ordered In0.25Ga0.75Te0.75S0.25 [P3m1, #156], neutral antisite indium on the sulfur sublattice, supercell size: 32 atoms; HSE06+D3(BJ) (remark: doubtful: a missing or small moment may come from starting with too little spin, or none); calculated largest spacing between adjacent energy levels near the Fermi level: 0.306 eV; calculated E_gap (HOMO-LUMO): 0.000 eV; net spin magnetization integrated over the cell: 0.000 μ_B; largest on-site spin moment: 0.000 μ_B